Simulation summary

With DFT-r2SCAN, we obtain for monoclinic Ba2Pt6ZnAs [No. 12] a 4s orbital population per As atom (occupied states) of 1.6, an occupied As 4s band centre relative to E_F of -12.39 eV, a 4p orbital population per As atom (occupied states) of 3.7 and an occupied As 4p band centre relative to E_F of -4.77 eV.